First-principles data

We ran PET-OMat-S (machine-learned potential) on a substitutional Cu impurity at the Cd site in CdPb3SSe3 (space group P1) (1 of 4 replaced) and found that its energy of substitution is 1.16 eV.